DFT results

gas-phase dissociative ionization e⁻ + CrO2Me2 → Cr(O)Me2 + O⁺ + 2 e⁻ by PBE0-D3(BJ)//ωB97X-D3(BJ) (remark: not checked against measurements; the double hybrid and the other functionals disagree) → thermochemical onset at 0 K 18.49 eV
α-cristobalite SiO2(101) with 4.9 single silanols per nm², etch step (*O)3SiF + HF(g) + iPrOH(g) → (*O)2SiF2 + *OH + CH3(CH(CH3)(OH))(g) (HF breaking the Si-O back bond, with iPrOH as the proton's relay), 1.63 nm² cell by r2SCAN+rVV10 (remark: not checked against measurements) → coadsorption energy E_coads of both reactant molecules (negative = bound) -1.51 eV, energy of the separated products relative to the separated reactants 0.05 eV, overall reaction energy at the best site identified (reactants and products both separated) -0.45 eV, reaction energy before product desorption (relative to isolated reactants) -0.72 eV
Ca₂Hg in Pnma, r2SCAN-relaxed structure, b < a < c by r2SCAN + Boltzmann transport with a constant mean free path (remark: this method missed its lab check; so anisotropic that a polycrystal's value can lie far from the mean) → apparent carrier conc. n_Hall at 295 K (from magnitude of avg. R_H) 0.721 ×10²² cm⁻³, Hall mobility per nm of mean free path at 295 K 3.84 cm²/(V s)
Ru in P6₃/mmc, tin impurity atom on the (0001) facet, unreconstructed vicinal (011̄9) surface, close-packed A-type step (square microfacet), alternating A and B steps, average terrace width 10.5 Å, one Sn per 8.1 Å of step length, relative to Sn substituting for a surface-layer Ru atom at the terrace center by RPBE on rescaled PBEsol geometries (remark: not checked against measurements) → site energy of the solute embedded in the step edge in place of one ruthenium atom -0.34 eV, substitutional site energy at a surface-layer Ru position at the step bottom 0.71 eV, E_site (solute adatom attached to the step, μ_Ru = E_bulk per atom) -0.33 eV, site energy of the solute adsorbed on the terrace, with a bulk reservoir for the extra ruthenium atom 0.59 eV
gas-phase reaction GeF4(PH3) → GeF4 + PH3 by PBE0-D3(BJ) (remark: not checked against measurements) → BDE at 298 K 13.3 kJ/mol, ΔS of reaction at T = 298 K and p = 1 bar 122 J/(mol K)
substrate-free ZrO₂ film 3 cation layers thick, cut parallel to the (111) plane of the monoclinic P21/c crystal, double-sided H₂O adsorption, 4 per side per 49 Å² cell by r2SCAN+rVV10 (remark: not checked against measurements) → expansion (+) or contraction (−) of the 1–2 cation layer spacing relative to bulk (numbering starts at the outermost layer, both faces averaged) 0.3 %
InP, Mo_{In} center by r2SCAN+rVV10 with HSE06 band edges → zero-phonon line (ZPL) for hole capture at q = 0 1.06 eV, reorganisation energy λ for hole capture by a centre of charge 0 0.10 eV, PL FWHM (300 K, hole capture, initial charge 0) 0.17 eV
gas-phase reaction YCp2(SMe) → YCp2 + SMe by ωB97M-V//PBE0-D3(BJ) in PySCF (remark: not checked against measurements) → BDE at 298 K 385.8 kJ/mol
beta-Si3N4 in P63/m, Sb on Si's site, charge 0, spin 1/2, about Cs symmetry, nucleus: Si with 4 N at 1.67 to 1.74 Å, 3.07 Å from the atom with the most spin, mean of 2 alike by PBEsol on HSE06 geometries (remark: this charge is never the stable one; the isotropic part lacks core polarization) → ²⁹Si Fermi contact term -8.06 MHz, axial spin-dipolar term b of the ²⁹Si A-tensor (A∥ = a_iso + 2b) -2.48 MHz
SiH₄ on θ-TaN(0001) with a full NH layer in place of the next N layer, associative (non-dissociative) adsorption at 1.12 nm⁻² by r2SCAN+rVV10 (remark: an idealized termination) → shortest non-bonded adsorbate Si to surface H distance 2.95 angstrom, largest Si-H bond length change, adsorbed minus free molecule 0.002 angstrom
NH₂* → NH* + H* on Ir(111) precovered with 5.8 × 10¹⁴ NH cm⁻², slab area 1.03 × 10⁻¹⁴ cm² per cell by r2SCAN+rVV10//rev-vdW-DF2 (remark: the same calculation in rev-vdW-DF2 missed its lab check on clean surfaces' barriers) → forward barrier E_a,fwd, referenced to the adsorbed reactant 1.30 eV, reverse activation barrier from the separately adsorbed products 1.37 eV, ΔE_TS relative to the clean surface (gas-phase reference for both) 0.92 eV
splitting of Co(PF₃)₂* into Co(PF₃)* and PF₃* on the CoSi₂(111) surface with silicon as the outermost layer by rev-vdW-DF2 (remark: this method missed its lab check) → forward barrier E_a,fwd, referenced to the adsorbed reactant 0.82 eV
rutile cell of 8 TiO₂ formula units with substitution of 1 Ba for Ti and 2 F for O, lowest-energy ordering found, stress-free Imm2 structure, ideal rutile setting with a ≤ b, clamped single-domain response at 0 K by r2SCAN+rVV10 with PBEsol's Born charges and ε∞ (remark: this method missed its lab check; the rutile cell is partly reconstructed; undoped rutile TiO2 comes out much too soft) → minimum eigenvalue of the total (electronic + ionic) dielectric tensor 13.1, middle eigenvalue of the static dielectric tensor 28.3, largest eigenvalue of the static dielectric tensor 50.9
GaAs, Ru_{Ga} center, 1×10²⁰ cm⁻³ of defects in the +1 charge state, neglecting phonon-carrier scattering by PBEsol (partly with r2SCAN force constants) + T-matrix and Boltzmann transport (remark: the same calculation in r2SCAN missed its lab check on dopants that give free carriers; the defect's scattering is probably a little low; from a small supercell, whose images affect the defect strongly) → k_L (T = 300 K, boundary scattering length 20 nm) 5.34 W m-1 K-1, k_L (T = 300 K, boundary scattering length 100 nm) 11.1 W m-1 K-1, k_L (T = 300 K, boundary scattering length 1000 nm) 20.7 W m-1 K-1
Si nitride Si-N bond cleavage by F⁻ (Si(NHSiH₃)₂(NH₂)-NH₂ cluster, water as solvent), explicit solvation by 3 further H2O, 1 mol dm⁻³ etchant, by an associative mechanism by ωB97M-V/C-PCM//B3LYP-D4 (remark: this method missed its lab check; in ωB97M-V/SMD it lies below a neighboring minimum, so is no barrier from that side) → Gibbs energy ΔG of transition state 2 (transfer of hydrogen) relative to the infinitely separated reactants at 25 °C 40.4 kJ/mol
Rh in Fm-3m, Cu migration by the vacancy mechanism, on Rh's site, paired with a vacancy of Rh by optB86b-vdW on r2SCAN geometries (remark: not checked against measurements) → migration energy for three-dimensional diffusion 1.67 eV, highest saddle-point energy for solute jumps, relative to the most stable solute–vacancy pair 0.93 eV, E_b(solute–vacancy), with E_b > 0 for attraction 0.04 eV
the gas-phase reaction MoHCp(CO)3 → MoH(CO)3 + Cp by PBE0-D3(BJ) (remark: not checked against measurements) → ΔH_298K of reaction 483.9 kJ/mol, molar reaction entropy at 298 K, 1 bar 210 J/(mol K)
amorphous Ta₂O₅ surface with an OH density of 4.7 nm⁻², butylphosphonic acid adsorbed, 1.27 nm² of surface per supercell by rev-vdW-DF2//r2SCAN+rVV10 (remark: not checked against measurements; one patch of a glass that a learned potential made; the slab has a lower form) → non-dissociative adsorption energy (negative if bound) -2.03 eV
OH-terminated amorphous InGaZnO₄ (6.9 OH nm⁻²), C atom (in C6H18N3Si; bonded to 3 H and N; one of 6 alike) of reacted SiH(NMe2)3 (split into C6H18N3Si (on O) and H (on Ga)), surface coverage 0.86 nm⁻² by PBEsol ΔSCF on r2SCAN+rVV10 geometries (remark: its lab check passed, but had no case like this; one small patch, and a learned potential made the glass; the surface is metastable, as it has a lower form; other products may be lower) → BE(C 1s) relative to E_vac of the surface prior to adsorption (single-line experimental calibration) 290.67 eV
Cl-covered Ge(111), reaction Si2H6(g) + Cl* → SiH3* + SiH3Cl(g) (exchange with a surface group; the two bonds swap partners) at a surface Ge atom, 1.25 nm² cell by HSE06-D3(BJ)//r2SCAN+rVV10 (remark: not checked against measurements) → adsorption energy before reaction (negative if bound) -0.25 eV, overall reaction energy, from separated reactants to separated products -0.81 eV
gas-phase reaction SiMe3(NH2) → SiMe3 + NH2 by ωB97M(2)//PBE0-D3(BJ) (remark: not checked against measurements) → BDE at 298 K 459.8 kJ/mol
amorphous Hf0.5Zr0.5O2 on amorphous SiO2, mean line of the regular O atoms inside the amorphous Hf0.5Zr0.5O2 in a stack by PBEsol on HSE06 geometries (remark: one small model of the interface) → 1σ site-to-site variation in initial-state ΔBE(O 1s) 0.25 eV
ZrAl3-type MgPd₃, r2SCAN-optimized geometry by r2SCAN with spin–orbit coupling + Boltzmann transport with a constant mean free path (remark: the same calculation in r2SCAN missed its lab check; the mean Hall coefficient's sign depends on the scattering that is assumed) → initial slope dρ_H/dB of the ordinary Hall resistivity for B ∥ a at 295 K (negative if electron-like) 1.13 ×10⁻¹⁰ m³/C, 295 K low-field ordinary Hall coefficient (B along c, electrons negative, holes positive) -0.814 ×10⁻¹⁰ m³/C, orientationally averaged weak-field ordinary Hall coefficient at 295 K 0.480 ×10⁻¹⁰ m³/C
gas-phase ion-pair formation e⁻ + PtMe2(cod) → PtMe(cod)⁺ + CH3⁻ + e⁻, cod: 1,5-cyclooctadiene by PBE0-D3(BJ)//ωB97X-D3(BJ) (remark: not checked against measurements) → thermochemical onset at 0 K 8.91 eV